formula; case; theory; remark; ε(+1/0) − E_VBM, a-InGaZn4O7 [eV]
interstitial C near the a-Al2O3/a-InGaZn4O7 interface; 0.1 Å into the amorphous Al2O3 from interface 2, bonded to 2 O + 1 Zn at charge +3, bonded to 1 Ga + 1 O + 1 Zn at charge 0; TASK; "one site in one model; a metastable level in HSE06; includes a wider rearrangement of the stack; the same calculation in HSE06 missed its lab check"; 2.10
interstitial F near the a-HfO2/a-InGaZn4O7 interface; site in a-InGaZn4O7 at 0.4 Å from interface no. 2, coordinated by 2 Hf in the +1 state and by 1 Hf in the -1 state; r2SCAN; "one site in one model; a metastable level in HSE06; the glass itself may hold the carrier; includes a wider rearrangement of the stack; involves a charge at which the stack's own anions bond to each other; the defect moves or rebonds away from this site; not converged with the cell's size; the same calculation in HSE06 missed its lab check"; 1.31